DFT results

| compound | space group | system | functional | remark | result |
|---|---|---|---|---|---|
| InMn2Rh3 | P4/mmm | -1.6% uniaxial strain along [001] | PBEsol | - | N(E) within ~0.2 eV of EF 0.624 states/eV per atom; spin polarization near EF 75.59 %; largest atomic spin magnetic moment 3.419 Bohr magnetons; E_MAE (easy axis > 0) 0.069 meV atom⁻¹; magnetocrystalline anisotropy energy per unit volume (positive values favor an easy axis) 0.779 MJ/m³; local orbital moment on the most magnetic species 0.028 Bohr magnetons |
| ErCoC | P4₂/mmc, No. 131 | +1.6% uniaxial strain parallel to [100] | r2SCAN | doubtful: the cells may be in different spin or electronic states, so their differences needn't come from the stated change | N(E) within ~0.2 eV of EF 0.582 states/eV per atom; spin polarization near EF -41.74 %; largest atomic spin magnetic moment 2.919 Bohr magnetons; E_strained − E_unstrained 15.63 meV atom⁻¹; uniaxial stress (tension positive) 4.740 GPa |
| Ba₂Pd₃O₅ | Cmmm, No. 65 | P = 10 GPa | OFR2 | - | N(E) within ~0.2 eV of EF 0.568 states/eV per atom |
| Hf₄MoWPb₂ | P4/mmm, No. 123 | - | WC | - | N(E) within ~0.2 eV of EF 0.512 states/eV per atom |
| Ni₃Pb₄ | C2/m, No. 12 | keeping the Ni₃Sn₄ lattice | r2SCAN | - | N(E) within ~0.2 eV of EF 0.451 states/eV per atom |
| WRu₄NiAl₂ | R3̄m, No. 166 | under biaxial strain of +1.2% in the (101̄0) plane | HSEsol | - | N(E) within ~0.2 eV of EF 0.465 states/eV per atom |
| PtCu₆Tl | P6̄m2, No. 187 | - | r2SCAN-L | doubtful | N(E) within ~0.2 eV of EF 0.322 states/eV per atom |
| Fe₂Co₅Ni | I4/mmm, No. 139 | - | BEEF-vdW | - | N(E) within ~0.2 eV of EF 0.961 states/eV per atom; spin polarization near EF -69.05 %; largest atomic spin magnetic moment 2.676 Bohr magnetons |
| TiNbN₂ | P4/mmm, No. 123 | (001) in-plane biaxial strain of +1.6%, no out-of-plane cell relaxation | LDA | - | N(E) within ~0.2 eV of EF 0.491 states/eV per atom; Fermi velocity averaged over the Fermi surface 7.548 10⁵ m/s; average in-plane stress (σxx + σyy)/2 (tensile > 0) 12.36 GPa |
| WCo₂Ni | P4/mmm, No. 123 | +1.2% uniaxial strain parallel to [001] | PBEsol | doubtful: the average over energy may be far from the value at the Fermi level itself, and can even change the other way | N(E) within ~0.2 eV of EF 0.530 states/eV per atom |
| Mn₄GaC₂As | P6̄m2, No. 187 | spin-unpolarized | r2SCAN | - | N(E) within ~0.2 eV of EF 0.980 states/eV per atom; energy relative to the FM-initialized state 596.2 meV per Mn atom |
| Ti₅AgIn₄ | P4/mmm, No. 123 | - | LDA | - | N(E) within ~0.2 eV of EF 0.917 states/eV per atom |
| Ag₂AuSn₄ | R3̄m, No. 166 | P = 2.5 GPa | HSE06 | - | N(E) within ~0.2 eV of EF 0.369 states/eV per atom |
| Y₂P | P4/nmm, No. 129 | - | rMS-RPBEl | - | N(E) within ~0.2 eV of EF 0.667 states/eV per atom |
| Ru₉Al | P6̄m2, No. 187 | under biaxial strain of -0.5% in the (112̄0) plane | r2SCAN | - | N(E) within ~0.2 eV of EF 0.760 states/eV per atom; E_strained − E_unstrained 1.415 meV atom⁻¹; average in-plane stress (σxx + σyy)/2 (tensile > 0) -3.181 GPa |
| MnFe₂Co₄Pt₂ | P3m1, No. 156 | - | rev-vdW-DF2 | - | N(E) within ~0.2 eV of EF 1.361 states/eV per atom; spin polarization near EF -36.02 %; largest atomic spin magnetic moment 2.645 Bohr magnetons |
| Y₄PdAl₃ | Pmm2, No. 25 | - | BEEF-vdW | - | N(E) within ~0.2 eV of EF 0.892 states/eV per atom |
| TiRuAs | P6̄2m, No. 189 | keeping the TiFeAs lattice | PBEsol | - | N(E) within ~0.2 eV of EF 0.690 states/eV per atom |
| Co₅Al₄ | I4/mmm, No. 139 | - | PBEsol | - | N(E) within ~0.2 eV of EF 1.088 states/eV per atom; spin polarization near EF -44.17 %; largest atomic spin magnetic moment 0.645 Bohr magnetons; E_MAE (easy axis > 0) -0.049 meV atom⁻¹; magnetocrystalline anisotropy energy per unit volume (positive values favor an easy axis) -0.663 MJ/m³; local orbital moment on the most magnetic species 0.033 Bohr magnetons |
| 3R-NbS₂ | R3m, No. 160 | +3% uniaxial deformation along [112̄0], cell otherwise fixed | GFN1-xTB (tight binding) | doubtful: it relaxed to a cell whose proportions differ from the given one's by over 8% | N(E) within ~0.2 eV of EF 1.479 states/eV per atom; Fermi velocity averaged over the Fermi surface 1.099 10⁵ m/s; E_strained − E_unstrained 5.133 meV atom⁻¹; uniaxial stress (tension positive) 2.874 GPa |
| IrRu₇ | Fm3̄m, No. 225 | - | HSE06 | - | N(E) within ~0.2 eV of EF 0.654 states/eV per atom |
| BaCa₂Cu₂Si₂ | R3̄m, No. 166 | - | r2SCAN | - | N(E) within ~0.2 eV of EF 0.539 states/eV per atom |
| Sb₃SeS | Cmcm, No. 63 | - | rev-vdW-DF2 | doubtful | N(E) within ~0.2 eV of EF 0.355 states/eV per atom |
| FeNi₅ | Pmmm, No. 47 | sheared by +3.38% between the [001] and [010] axes | PBEsol | - | N(E) within ~0.2 eV of EF 1.150 states/eV per atom; spin polarization near EF -70.38 %; largest atomic spin magnetic moment 2.639 Bohr magnetons; E_strained − E_unstrained 5.693 meV atom⁻¹; shearing stress (τ) 5.154 GPa |